Calculated properties

[NbOF5]²⁻ in aqueous solution, octahedral, spin multiplicity 1 by B3LYP-D4/C-PCM with 12 explicit outer waters => mean bond length from Nb to F 1.998 Å, mean bond length from Nb to oxo 1.756 Å, number of hydrogen bonds donated to the outer waters 0.00, number of hydrogen bonds accepted from the outer waters 8
aqueous [NbF5(H2O)2], pentagonal bipyramidal, singlet by B3LYP-D4/C-PCM with 12 explicit outer waters => mean bond length from Nb to F 1.944 Å, mean bond length from Nb to water 2.135 Å, number of hydrogen bonds donated to the outer waters 4, number of hydrogen bonds accepted from the outer waters 4
[NbOF(OH)2(H2O)2] dissolved in water, octahedral, spin multiplicity 1 by B3LYP-D4/C-PCM with 12 explicit outer waters => mean bond length from Nb to F 1.979 Å, mean bond length from Nb to oxo 1.754 Å, mean bond length from Nb to hydroxide 1.940 Å, mean bond length from Nb to water 2.324 Å, number of hydrogen bonds donated to the outer waters 6, number of hydrogen bonds accepted from the outer waters 5
aqueous [NbOF4(H2O)]⁻ ion, octahedral, spin multiplicity 1 by B3LYP-D4/C-PCM with 12 explicit outer waters => mean bond length from Nb to F 1.959 Å, mean bond length from Nb to oxo 1.739 Å, mean bond length from Nb to water 2.341 Å, number of hydrogen bonds donated to the outer waters 2, number of hydrogen bonds accepted from the outer waters 5